Simulation summary

Within PBEsol, O4TaW [Pmn2_1] is found to have a volume of 11.3 Å³/atom.